Calculated properties

Calculations on ordered Cd0.8Zn0.2S0.6Se0.4 in Cm, monoclinic with r2SCAN yield a directional harmonic mean hole mass ⟨1/mh*⟩⁻¹ of 0.333 m_e. With HLE17, we obtain for Rb2MgSnTe4 in I-42m, tetragonal a directional harmonic mean hole mass ⟨1/mh*⟩⁻¹ of 0.943 m_e. Calculations on ordered Ru2Si2.25Ge0.75 in C2, monoclinic with r2SCAN (remark: doubtful: the cells may differ in a second way, such as a distortion that only some of them made, so their differences needn't come from the stated change) yield a directional harmonic mean hole mass ⟨1/mh*⟩⁻¹ of 0.313 m_e. With r2SCAN, we obtain for Fr2TaOCl5 in I4mm, tetragonal (remark: doubtful) a directional harmonic mean hole mass ⟨1/mh*⟩⁻¹ of 2.183 m_e. Calculations on LaYSc2O6 in Pmn21, orthorhombic with r²SCAN+D3(BJ)-ATM (remark: doubtful) yield a directional harmonic mean hole mass ⟨1/mh*⟩⁻¹ of 1.084 m_e. Calculations on a two-dimensional crystal of ZnTe in R-3m, rhombohedral (layer count 1) with rVV10 yield a directional harmonic mean hole mass ⟨1/mh*⟩⁻¹ of 0.221 m_e. With rev-vdW-DF2, we obtain for a two-dimensional crystal of tungstenite (WS2) in P63/mmc, hexagonal (3L) a directional harmonic mean hole mass ⟨1/mh*⟩⁻¹ of 0.789 m_e. With r2SCAN, we obtain for GaF3 in R-3m, rhombohedral (remark: doubtful) a directional harmonic mean hole mass ⟨1/mh*⟩⁻¹ of 2.473 m_e. Calculations on Al8P5Bi3 in Pm with HLE17 yield a directional harmonic mean hole mass ⟨1/mh*⟩⁻¹ of 0.285 m_e. Calculations on CsKPdH2 in I4mm, tetragonal with r2SCAN yield a directional harmonic mean hole mass ⟨1/mh*⟩⁻¹ of 1.758 m_e. With r2SCAN, we obtain for BaAu2SnSeS3 in P1, triclinic a directional harmonic mean hole mass ⟨1/mh*⟩⁻¹ of 0.611 m_e and a mixing energy relative to BaAu2SnS4 and BaAu2SnSe4 in the I222 structure of 3.459 meV atom⁻¹. Calculations on ordered Mg0.4Cd0.2Zn0.4S in I-4m2, tetragonal with r²SCAN+D3(BJ)-ATM yield a directional harmonic mean hole mass ⟨1/mh*⟩⁻¹ of 0.593 m_e. Calculations on NaLi2WO3F3 in R3, rhombohedral with r2SCAN yield a directional harmonic mean hole mass ⟨1/mh*⟩⁻¹ of 3.951 m_e and a mixing energy relative to Na3WO3F3 and Li3WO3F3 in the R3 structure of -1.671 meV atom⁻¹. Calculations on ordered Cd0.8Hg0.2Se0.2Te0.8 in P1, triclinic with r2SCAN yield a directional harmonic mean hole mass ⟨1/mh*⟩⁻¹ of 0.162 m_e and a mixing energy relative to Cd5SeTe4 and Hg5SeTe4 in the I-4 structure of 3.958 meV atom⁻¹. With LDA, we obtain for Sr4Mg2BiP3 in Cm a directional harmonic mean hole mass ⟨1/mh*⟩⁻¹ of 0.281 m_e. With TM, we obtain for Sc2Se2Te in Immm, orthorhombic a directional harmonic mean hole mass ⟨1/mh*⟩⁻¹ of 0.250 m_e. Calculations on CdAt2 in R-3m, rhombohedral with r²SCAN+D3(BJ) (remark: doubtful) yield a directional harmonic mean hole mass ⟨1/mh*⟩⁻¹ of 0.767 m_e. With r2SCAN, we obtain for Sr6S5Se in C2/m a directional harmonic mean hole mass ⟨1/mh*⟩⁻¹ of 0.552 m_e. With LDA, we obtain for TlHgInCl6 in P312, trigonal a directional harmonic mean hole mass ⟨1/mh*⟩⁻¹ of 0.899 m_e. With LMBJ, we obtain for ordered Al0.75Ga1.25NP in P1, triclinic a directional harmonic mean hole mass ⟨1/mh*⟩⁻¹ of 0.519 m_e. With PBEsol+D3(BJ), we obtain for a two-dimensional crystal of BiTe2 in C2/m, monoclinic (3L) a directional harmonic mean hole mass ⟨1/mh*⟩⁻¹ of 0.131 m_e. Calculations on IrRh3P8 in P1, triclinic with r2SCAN yield a directional harmonic mean hole mass ⟨1/mh*⟩⁻¹ of 0.324 m_e, a median optical excitation energy of 3.718 eV and a mixing energy relative to RhP2 and IrP2 in the P21/c structure of -0.606 meV atom⁻¹. Calculations on PbN3Br in P21/m, monoclinic with LDA yield a directional harmonic mean hole mass ⟨1/mh*⟩⁻¹ of 1.379 m_e. Calculations on ordered RbI0.25Cl1.75 in Amm2, orthorhombic with r²SCAN-L (remark: doubtful) yield a directional harmonic mean hole mass ⟨1/mh*⟩⁻¹ of 4.321 m_e.